Computed values

We ran DFT (r2SCAN) on Nb₅TaC₆ (space group Amm2) and found that its density is 8.570 g/cm³, its mean distance to the nearest neighbour is 2.267 Å, its lattice constant a is 5.728 Å, its lattice constant b is 3.057 Å, its lattice constant c is 15.88 Å and its mean distance from the C site to its 6 nearest neighbours is 2.273 Å.
We ran DFT (r2SCAN) on Co₅MoNb₆ (space group Immm) and found that its magnetic moment is 0.7 μB per atom.